DFT results

| compound | system | functional | remark | log10 of net reaction events per site per second at 150 °C, disregarding competing reactions | log10 of net reaction events per site per second at 250 °C, disregarding competing reactions | log10 of net reaction events per site per second at 350 °C, disregarding competing reactions | log10 of net reaction events per site per second at 450 °C, disregarding competing reactions |
|---|---|---|---|---|---|---|---|
| amorphous HfO2 with 6.7 OH per nm² | reaction C3H4F3S* → C3H3F3 + S* + H* at a full inhibitor layer of CF3C2H4SH (bound by CF3C2H4SH + OH* → C3H4SF3* + H2O; 3.3 per nm²), 1.19 nm² cell | transition-state theory on r2SCAN+rVV10 | this method missed its lab check on layers' densities and losses; one patch of a glass that a learned potential made; the loss may only thin the layer; with estimated vibrations | -8.3 | -4.3 | -1.6 | 0.4 |